DFT results

crystal	space group	system	theory	result
FeSb	Cmcm, No. 63	-2.4% biaxial strain in the (001) plane	DFT-PBEsol	longest distance from Fe to its first shell of neighbours 2.562 Å; strain normal to the (001) plane 1.990 %
Sc4Fe2InAl	Pmmm, No. 47	-	DFT-PBE	longest distance from Fe to its first shell of neighbours 2.729 Å
Fe2CoNiB2	Fmm2, No. 42	+0.75% biaxial strain in the (001) plane	DFT (LDA)	longest distance from Fe to its first shell of neighbours 2.641 Å; strain normal to the (001) plane -0.659 %
Mn3Fe5	Cmm2, No. 35	at 3 GPa	DFT-PBEsol	longest distance from Fe to its first shell of neighbours 2.422 Å; change in volume -1.262 %
Y3Sc3FeSb2	Amm2, No. 38	-1% uniaxial strain along [010]	DFT-r2SCAN	longest distance from Fe to its first shell of neighbours 2.909 Å; mean transverse strain 0.269 %
Fe3NiB2	Cmcm, No. 63	-2% biaxial strain in the (001) plane	DFT-r2SCAN	longest distance from Fe to its first shell of neighbours 2.719 Å; strain normal to the (001) plane 1.774 %
Fe2PtNi	Cmmm, No. 65	-1.5% biaxial strain in the (010) plane	DFT-PBEsol	longest distance from Fe to its first shell of neighbours 2.584 Å; strain normal to the (010) plane 1.438 %
Fe3Co3Pb2C2	Pmmm, No. 47	-	DFT-PBEsol	longest distance from Fe to its first shell of neighbours 1.934 Å